Computed values

With r2SCAN+rVV10, we obtain for the reaction HF(g) → F(surface) + 1/2 H2(g) on initially bare HfN(100), after adsorbing 29.4 F per nm² (0.81 nm² cell) (remark: not checked against measurements; a rebuilt layer, which a real surface needn't reach; the slab may be too thin) a mean reaction energy (from zero up to this coverage) of -1.74 eV.
Calculations on Ca on Ga's site next to Cd on Ga's site in wurtzite GaN (space group P63mc) (in its lowest form at each charge) with DD-r2SCAN (remark: the spin is unsure; not checked against measurements) yield a lowest principal value of the elastic dipole (positive if it expands the crystal) (charge +1, Fermi level at the valence band top) of 21.1 eV, a middle principal value of the elastic dipole (positive if it expands the crystal) (charge +1, Fermi level at the valence band top) of 25.6 eV and a highest principal value of the elastic dipole (positive if it expands the crystal) (charge +1, Fermi level at the valence band top) of 32.1 eV.
With HSE06 hybrid DFT, we obtain for the carbon interstitial (C_i) in the vicinity of the Al2O3–4H-SiC(0001) interface (1.7 Å into the 4H-SiC from interface 2, the C face, (000-1), of 4H-SiC against Al2O3, bonded to 2 C at charge +2, bonded to 2 C + 1 Si at charge -2) (remark: one site in one model; the defect moves or rebonds away from this site) a net spin moment (charge state +1) of 1 μB, a length of the C atom's shortest bond, to C (charge state +1) of 1.369 Å, an intrinsic atomic orbital (IAO) charge of the C atom (charge state +1) of 0.00 e and a largest Hirshfeld spin of one atom, on C (charge state +1) of 0.32 μB.
With DFT-LDA, we obtain for monoclinic (P21/c) HfO2 with Gd on 6.25% of the cation sites and compensating vacancies on 1.56% of the O sites (clamped to the polar phase's (001) plane at -3% biaxial strain, in its own lowest orientation, one quasi-random Hf30Gd2O63 cell) (remark: not checked against measurements) an energy relative to the polar Pca21 film of -14.1 meV per formula unit.
Calculations on gaseous SbCl3(NHMe2)⁻ (doublet, anion of: trichloro(dimethylamine)antimony) with ωB97X-D3(BJ) yield a shortest Sb-Cl distance (center to ligand) of 2.504 Å, a longest Sb-Cl distance (center to ligand) of 2.705 Å, a Sb-N distance of 2.597 Å, a smallest Cl-Sb-Cl angle of 99 degrees, a largest Cl-Sb-Cl angle of 154 degrees and a smallest Cl-Sb-N angle of 74 degrees.
With HSE06 + one-dimensional multiphonon theory, we obtain for N replacing O (NO) in rutile SnO2 (total spin moment of 1 μB in the 0 charge state and 0 μB in the -1 charge state) (remark: other routes probably dominate; depends on where the coupling is taken; such values missed their lab check badly, and real capture can be far faster) a direct multiphonon capture cross-section at 300 K (electron capture at charge 0) of 8.7e-21 cm², a direct multiphonon capture cross-section at 150 K (electron capture at charge 0) of 2.9e-21 cm², a direct multiphonon capture cross-section at 450 K (electron capture at charge 0) of 1.6e-20 cm², a direct multiphonon capture coefficient at 300 K (electron capture at charge 0) of 2.1e-13 cm³/s and an activation energy of the capture cross-section near 300 K (electron capture at charge 0) of 0.04 eV.
With r2SCAN on r2SCAN+rVV10 geometries, we obtain for a surface Ir atom (bonded to 9 Ir, and to Cl of the adsorbate; 1.2 Å below the adsorbate-free surface's top heavy atom; one of 2 alike) beside reacted NbCl5 (split into Cl4Nb (on Ir and O) and Cl (on Ir)) on 0.25 ML O(fcc)/Ir(111)-(2×2) (surface coverage 0.98 nm⁻²) (remark: other products may be lower) a Bader charge of Ir (ground state) of 0.16 e, a Bader charge of Ir (with the core hole, counting its charge) of -0.03 e and a range of the initial-state Ir 4f7/2 shifts over the like atoms (highest less lowest) of 0.09 eV.
With DD-r2SCAN, we obtain for Co replacing Y (CoY) in C-type Y2O3 (ground-state configuration in each charge state) (remark: not checked against measurements) a relaxation volume (charge -2, Fermi level at the valence band top) of 3.7 Å³ and a relaxation volume (charge -2, Fermi level at the conduction band bottom) of -5.7 Å³.
With HSE06 hybrid DFT, we obtain for a Ge vacancy near the interface of SiO2 on Si0.75Ge0.25(110) strained to Si (2.9 Å into the Si0.75Ge0.25 from interface 1, at a site bonded to 1 Ge + 3 Si, Fermi level at the VBM of Si0.75Ge0.25, against Ge) (remark: one site in one model; not converged with the cell's size; not checked against measurements) a formation energy (charge 0) of 3.54 eV.
Calculations on an O vacancy near the interface of amorphous Al2O3 on bixbyite In2O3(001) (layer: amorphous Al2O3, distance from interface 2: 4.1 Å, bonded atoms: 3 Al) with HISS (remark: one site in one model; one charge is only metastable; a nearby site is lower; a lower state of another sort isn't counted; not converged with the cell's size; a lower structure may be missing; the same calculation in HSE06 missed its lab check) yield a transition level above valence band of bixbyite In2O3 (+2/+1) of 5.40 eV and a transition level above valence band of bixbyite In2O3 (+2/0) of 4.98 eV.
With r2SCAN on HSE06 geometries, we obtain for N on O's site next to Y on Zr's site in monoclinic ZrO2 (space group P21/c) (charge +3, spin 1/2, on the O site with 3 Zr at a mean 2.09 Å, about C1 symmetry, nucleus: Zr with 7 O at 2.02 to 2.35 Å, 3.15 Å from the atom with the most spin) (remark: the isotropic part is numerically unsure by about 3 MHz; the isotropic part lacks core polarization; in a test radical the isotropic part was over 25% off the all-electron value) an isotropic ⁹¹Zr hyperfine coupling a of -14.3 MHz.
Calculations on rutile TiO2 with 2 Sc_Ti and 1 V_O per 8-f.u. cell (lowest arrangement found, (110) film clamped to the lattice of IrO2, space group Imm2, the ideal rutile cell's axes a ≤ b) with DFT (PBEsol) (remark: not checked against measurements; for one orientation of the dopants; the film keeps a shear from its dopants' order; undoped rutile TiO2 comes out much too soft; includes local shifts around the defects) yield an ionic polarization from formal charges of 12.5 μC/cm².
With r2SCAN meta-GGA, we obtain for a Zn atom (bonded to 4 O; 3.48 Å from the defect) at an O vacancy (charge +2; the missing O was bonded to 1 In and 3 Zn; nearest metals Zn at 2.1 Å, Zn at 2.1 Å, In at 2.5 Å, Zn at 2.8 Å and In at 3.3 Å) in amorphous indium-zinc oxide (1:3 In:Zn) (remark: such values missed their lab check; a learned potential made the glass; the sign means little, as η is near 1) a quadrupole coupling C_Q of ⁶⁷Zn of -17.0 MHz and a field-gradient asymmetry η of 0.99.
With LAK on r2SCAN geometries, we obtain for a Zn atom (bonded to 4 O; 3.63 Å from the defect) at an O vacancy holding one H (charge -1; as H on metal; the missing O was bonded to 1 Ga and 3 Zn; nearest metals Ga at 1.8 Å, Zn at 2.6 Å, Zn at 2.6 Å, Zn at 2.7 Å and Ga at 2.8 Å) in amorphous gallium-zinc oxide (1:1 Ga:Zn) (remark: such values missed their lab check; a learned potential made the glass; metals trap two of the electrons; includes a lasting rearrangement of the glass) a quadrupole coupling C_Q of ⁶⁷Zn of -14.7 MHz.
With HSE06-D3(BJ)//r2SCAN+rVV10, we obtain for the etch step (*Si)GeF3 + HF(g) → *SiH + GeF4(g) (HF breaking the last Ge-Si back bond; once the site has reacted with 2 HF) on Si0.5Ge0.5(100)-(2×1):H (one H per dimer atom) (scission of the 2.39 Å bond at the Ge with starting bonds Ge-F 1.73, 1.75, 1.75 Å and Ge-Si 2.39 Å, in-plane cell area 1.22 nm²) (remark: not checked against measurements; one random arrangement of the alloy) an adsorption energy before reaction (negative if bound) of -0.37 eV.
With CCSD(T)//ωB97X-D3(BJ), we obtain for the gas-phase ion-pair formation e⁻ + Ni(CO)2(NCMe) → Ni(CO)2⁻ + MeCN⁺ + e⁻ (NCMe: acetonitrile) (remark: not checked against measurements; some of this molecule's thresholds have a large triples correction; spin-contaminated) a thermochemical threshold energy at 0 K of 12.86 eV.
Calculations on an N atom (bonded to 2 C and Si) of intact adsorbed SiMe2(NMe2)2 on α-cristobalite SiO2(101) with 4.9 F per nm² (coverage 0.61 per nm²) with HSE06 ΔSCF on r2SCAN+rVV10 geometries (remark: its lab check passed, but had no case like this) yield a core-level N 1s binding energy (from the vacuum level of the adsorbate-free surface, calibrated to one measured line) of 404.92 eV.
With transition-state theory with Eckart tunneling on ωB97M-V//ωB97X-D3(BJ), we obtain for the gas-phase protolysis Sc(Me-amd)Cp2 + CH3OH → Sc(Me-amd)(CH3O)Cp + CpH (Me-amd: N,N'-dimethylacetamidinate) (remark: this method missed its lab check on rates) a log10 of the rate constant in cm³ molecule⁻¹ s⁻¹ (100 °C, high-pressure limit) of -21.2, a log10 of the rate constant in cm³ molecule⁻¹ s⁻¹ (200 °C, high-pressure limit) of -20.0, a log10 of the rate constant in cm³ molecule⁻¹ s⁻¹ (300 °C, high-pressure limit) of -19.1 and a log10 of the rate constant in cm³ molecule⁻¹ s⁻¹ (400 °C, high-pressure limit) of -18.5.
Calculations on an ordered monolayer of the carboxylic acid C13H10O2 (R-COOH → RCOO* + ½ H2, R = biphenyl-4-yl) on pristine Al(111) (coverage 4.15 molecules nm⁻², 2 per surface cell) with r2SCAN+rVV10 on rev-vdW-DF2 geometries (remark: not checked against measurements) yield a work function of the uncoated surface of 4.17 eV.
Calculations on the B–B complex (BMg–BMg) in MgO (charge +2, Ci symmetry, local vibrational mode: the 3rd highest of 8, shared by the defect's B and B) with r2SCAN meta-GGA yield an angle of the motion from a ⟨110⟩ direction (for the other of the defect's two B) of 2 degrees.
Calculations on wurtzite AlN with Sr on 8.33% of the cation sites and Zr on 8.33% of the cation sites (stress-free, one quasi-random Al40Sr4Zr4N48 cell, uniform polarization reversal through the layered hexagonal structure) with r2SCAN+rVV10 yield a mean travel of the anions relative to the cations of 1.172 Å and an effective charge of an anion over its travel of -3.00 e.
Calculations on the reaction AlI3* → AlI2* + I* on Al/Co-terminated CoAl(110) precovered with 3.3 PF3 per nm² (0.91 nm² cell) with harmonic transition-state theory on optB88-vdW//rev-vdW-DF2 (remark: the same calculation in rev-vdW-DF2 missed its lab check on clean surfaces' barriers; the layer rearranges into a higher form than its reference, and a lower one may exist; may be too fast, as any rise to the separated fragments isn't counted) yield a log10 of the reaction probability per collision from the gas (300 °C, if the layer doesn't block it) of 0.0.
With B3LYP-D4/C-PCM, we obtain for the first intermediate in the aqueous cleavage of the Si-O bond of Si(CF3)(OH)2-OSiH3 (a cluster model of a low-k film or a silane's monolayer) by acid hydrolysis with H3O⁺ (3 further explicit waters, etchant at 1 mol/L, associative path; at this point: adduct) a Si-O distance (bond to the leaving group) of 1.628 Å.
With ωB97M-V/SMD//B3LYP-D4, we obtain for the aqueous cleavage of the Ge-O bond of GeH2(GeH3)-OH (a cluster model of germanium) by acid hydrolysis with H3O⁺ (3 additional explicit water molecules, 1 M etchant, associative mechanism) (remark: this method missed its lab check; no saddle was found, so a constrained structure stands in for it) a Gibbs energy of the first transition state relative to the separated reactants (Ge-O forms, 25 °C) of 28.1 kJ/mol and a Gibbs energy of the second transition state relative to the separated reactants (Ge-O breaks, 25 °C) of 25.6 kJ/mol.
Calculations on Sb on Ta's site in amorphous Ta50Si20N30 (mean over sites) with r2SCAN meta-GGA (remark: a learned potential made the glass) yield a Bader charge of Sb of 0.13 e, a Bader volume of Sb of 20.0 Å³, a magnetic moment of Sb of 0 μB and a distance from Sb to its nearest atom of 2.34 Å.
Calculations on carbon at an interstitial site near the interface of nitrided SiO2 with the polar basal faces of 4H-SiC (0.6 Å into the amorphous SiO2 from interface 2, the C face, (000-1), of 4H-SiC against nitrided SiO2, bonded to 1 C + 3 Si at charge +2, bonded to 1 C + 2 Si at charge -4) with HSE06 hybrid DFT (remark: one site in one model; one charge is only metastable; includes a wider rearrangement of the stack; its rebonding leaves an atom further out short of a bond; the defect moves or rebonds away from this site; not converged with the cell's size; this method missed its lab check) yield a transition level above valence band of amorphous SiO2 (-2/-3) of 5.55 eV, a transition level below conduction band of amorphous SiO2 (-2/-3) of 1.92 eV, a transition level above valence band of 4H-SiC (-3/-4) of 4.32 eV, a transition level below conduction band of 4H-SiC (-3/-4) of -1.18 eV, a transition level above valence band of amorphous SiO2 (-3/-4) of 6.59 eV and a transition level below conduction band of amorphous SiO2 (-3/-4) of 0.88 eV.
With r2SCAN meta-GGA, we obtain for a Zn atom (neighbours O at 1.95, 1.97, 2.08 and 2.11 Å; nearest metal Zn at 2.77 Å; 2.52 Å from the defect) at an O vacancy holding one H (charge 0; as H on metal; the missing O was bonded to 1 Ga and 3 Zn; nearest metals Zn at 1.5 Å, Ga at 2.0 Å, Zn at 2.5 Å, Ga at 3.1 Å and Zn at 3.1 Å) in amorphous In-Ga-Zn oxide (In:Ga:Zn = 1:3:6) (remark: a learned potential made the glass; this form is never the stable one in HSE06) a net s spin on the atom (in its PAW sphere) of 0.002 electrons, a net p spin on the atom (in its PAW sphere) of 0.004 electrons and a net d spin on the atom (in its PAW sphere) of 0.004 electrons.
With optB88-vdW//rev-vdW-DF2, we obtain for RuCl4* on Si-precovered Ru(0001), 11.8 Si nm⁻² (A = 1.02 nm²) (remark: the same calculation in rev-vdW-DF2 missed its lab check on clean surfaces; it may split as it lands; the layer has a lower arrangement that the search missed) an adsorption energy (negative if bound) of -5.25 eV and a change in adsorption energy from the clean surface (positive if weaker) of 0.79 eV.
Calculations on a surface Si atom (bonded to 3 Si, and to C of the adsorbate; 2.0 Å below the adsorbate-free surface's top heavy atom) beside reacted AlMe3 (split into C2H6AlBr (with Br from the slab, with no bond to the surface) and CH3 (on Si)) on (2×1)-reconstructed Si(100) surface with each dimer atom capped by one Br (surface coverage 0.85 nm⁻²) with r2SCAN on r2SCAN+rVV10 geometries (remark: other products may be lower) yield a Bader charge of Si (ground state) of 0.83 e and a Bader charge of Si (with the core hole, counting its charge) of -0.64 e.
With r2SCAN meta-GGA, we obtain for an ordered alloy with Ta on 1 of 16 Cu sites in Cu (space group Fm-3m) (neutral Cu15Ta cell of symmetry Im-3m, in tension along [110], other stresses relaxed) (remark: not checked against measurements; earlier instabilities weren't tested) an ideal tensile strength (first peak of the true stress) of 4.11 GPa, an engineering tensile strain at the peak stress of 6.2 % and a change in the ideal tensile strength from the pure host's of -24.4 %.
With ωB97M-V/C-PCM//B3LYP-D4, we obtain for the aqueous cleavage of the Ge-Si bond of Ge(SiH3)(OH)2-SiH3 (a cluster model of SiGe) by HF (4 further explicit waters, etchant at 1 mol/L, direct path with no adduct) (remark: this method missed its lab check; ωB97M-V's barriers for Ge and SiGe are far above those from measured etch rates) a Gibbs energy barrier at 25 °C (largest rise from the reactants or any minimum reached first) of 155.0 kJ/mol and a log10 of the Eyring rate per bond in s⁻¹ (25 °C, 1 mol/L of etchant) of -14.4.
Calculations on an In atom (bonded to 5 O; 3.19 Å from the defect) at interstitial H (charge -1; as a hydroxyl; nearest metals Zn at 2.4 Å, In at 2.8 Å, In at 2.9 Å, In at 3.0 Å and In at 3.1 Å) in amorphous indium-zinc oxide (2:1 In:Zn) with r2SCAN meta-GGA (remark: such values missed their lab check, which had only other elements; a learned potential made the glass; metals trap two of the electrons, and in HSE06 such forms are almost never as stable as charge +1) yield a quadrupole coupling C_Q of ¹¹⁵In of 120 MHz and a field-gradient asymmetry η of 0.80.